DFT results

compound  symmetry  system  functional  result
ScPtAg2  P4/mmm  -  HSE06  energy of formation -0.50 eV/atom
RuCuAl4  P4/mmm  -  PBEsol  volume 16.2 Å³/atom
Co4Si  I4/m  spins ferromagnetic  MVS  net moment 1.27 μB/atom
W2MoGe2Si4  Fmm2  +1.5% shear strain between [001] and [100]  BLYP  theoretical band gap 0.00 eV